Sr4Sn4O11 (space group P1), holes by r²SCAN+SOC → Seebeck coefficient at 900 K (doping 1e+18 per cm³) 648 μV/K, Seebeck coefficient at 900 K (doping 1e+19 per cm³) 451 μV/K, Seebeck coefficient at 900 K (doping 1e+20 per cm³) 254 μV/K, Seebeck coefficient at 900 K (doping 1e+21 per cm³) 75 μV/K
Pd₃Te₂ (space group Cmcm, No. 63) by r2SCAN → highest mode slope 3.8 cm-1/GPa, highest mode Gruneisen parameter 2.39, least Gruneisen parameter of modes from 50 cm-1 0.1, bulk modulus 113 GPa
Mg3Nb6O11 (space group P-3m1) by r2SCAN (remark: By 300 K the gap moves by over half of itself, which is too much for a theory of second order) → Frohlich mass (hole) 1.9 m_e, Frohlich mass (electron) 1.3 m_e
PtPdS₂ (space group Pmmm, No. 47) by HSE06+SOC → undoped carriers of each sign (600 K) 5.6e+15 per cm³, undoped carriers of each sign (900 K) 3.2e+17 per cm³
YGaO3 (space group P63/mmc) by r2SCAN → mean longitudinal polar phonon 64 meV
Sr₆Te₃SeS₂ (space group C2/m, No. 12), p-type conduction by r²SCAN+SOC → Seebeck coefficient at 300 K (doping 1e+18 per cm³) 410 μV/K, Seebeck coefficient at 300 K (doping 1e+19 per cm³) 220 μV/K, Seebeck coefficient at 300 K (doping 1e+20 per cm³) 82 μV/K, Seebeck coefficient at 300 K (doping 1e+21 per cm³) 36 μV/K
LaOS (space group Cmce), at 600 K by r2SCAN → lattice thermal conductivity within one 100 nm grain (a) 1.2 W/(m K), lattice thermal conductivity within one 100 nm grain (b) 2.9 W/(m K), lattice thermal conductivity within one 100 nm grain (c) 2.8 W/(m K)
RhPdAgF₆ (space group P4₂nm, No. 102) by HSE06 → electronic permittivity 3.37, refractive index 1.84, birefringence 0.035, reflectance below the gap 0.087, electronic polarisability 13.4 Å³ per formula unit
InSbS (space group Cm, No. 8) by HSE06+SOC → undoped conductivity over relaxation time (600 K) 4.1e-05 ×10¹⁸ per Ω m s, undoped conductivity over relaxation time (900 K) 0.0039 ×10¹⁸ per Ω m s
Li2SiF6 (space group P321) by r2SCAN → vibrational free energy (50 K) 71 meV/atom, vibrational free energy (100 K) 70 meV/atom, vibrational free energy (200 K) 62 meV/atom, vibrational free energy (298 K) 47 meV/atom, vibrational free energy (600 K) -33 meV/atom, vibrational free energy (1000 K) -193 meV/atom
MgSe (space group R3m), at 300 K by r²SCAN+rVV10 → frequency below which heat is carried in 100 nm grains (50%) 74 cm-1, frequency below which heat is carried in 100 nm grains (90%) 125 cm-1
BaAgBiSe3 (space group P21/m) by r²SCAN+rVV10 → isochoric specific heat at 298 K 0.212 J/(g K)
YBi2O4F (space group P4/mmm), electrons by r²SCAN+SOC → Seebeck coefficient at 300 K (doping 1e+18 per cm³) -343 μV/K, Seebeck coefficient at 300 K (doping 1e+19 per cm³) -160 μV/K, Seebeck coefficient at 300 K (doping 1e+20 per cm³) -45 μV/K
IrCaO₄ (space group P2₁, No. 4) by HSE06 → electronic permittivity 9.69, refractive index 3.11, birefringence 0.995, reflectance below the gap 0.264, electronic polarisability 13.0 Å³ per formula unit
ZnSrBaAs₂ (space group Cmc2₁, No. 36) by r²SCAN+rVV10 and r²SCAN → strongest Raman line 92 cm-1, strongest Raman line percent of area 13, strongest Raman line efficiency 910 ×10⁻⁹ per cm per sr, total Raman efficiency 7100 ×10⁻⁹ per cm per sr, mean electronic permittivity 9.48
Cr₂₃C₆ (space group Fm3̄m, No. 225) by r2SCAN → magnetic moment 0.06 μB per atom